{"compound": "L12-ordered IrMn3", "system": "single zinc impurity atom", "method": "DFT-r2SCAN", "remark": "it replaces Mn", "enthalpy of solution at saturation [eV]": -0.07, "volume change [Å³ per solute atom]": -0.6}
{"compound": "lanthanum aluminum germanide", "space_group": "I41md", "system": "single arsenic impurity atom", "method": "DFT-r2SCAN", "remark": "it replaces Ge", "enthalpy of solution at saturation [eV]": 1.06, "volume change [Å³ per solute atom]": 0.3}